Simulation summary

Calculations on α-In2Se3-like monolayer Ga2S3 (at +4% biaxial strain, uniform polarization reversal at fixed lattice, starting with the fourfold metal below and sixfold above, s is the path length over all atoms) with r2SCAN+rVV10 (remark: not checked against measurements) yield an energy relative to the start at s = 2.22 Å of 9.8 meV per 5-atom cell.